Calculated properties

triclinic CuClI (space group #2) by DFT-PBEsol (remark: without LO-TO splitting) => ω_max(Γ) 295 cm-1
monoclinic MoVS3Se (space group #6), nanosheet, 1 layer thick by r²SCAN+D3(BJ)-ATM (remark: doubtful) => vacuum work function 6.05 eV